Calculated properties

compound, system, functional, d(Ti–I) for the bond broken by the reaction [angstrom], Mayer bond order of the Ti–I bond broken in the reaction, d(H–O) for the bond broken by the reaction [angstrom], Mayer bond order of the H–O bond broken in the reaction, Ti–O distance (bond formed in the reaction) [angstrom], Ti-O Mayer bond order (bond formed by the reaction)
pre-reactive complex for the protonolysis reaction Ti(CH₃O)₃I + CH₃OH → Ti(CH₃O)₄ + HI in the gas phase, singlet, ωB97X-D3(BJ), 2.68, 0.82, 0.97, 0.93, 2.22, 0.34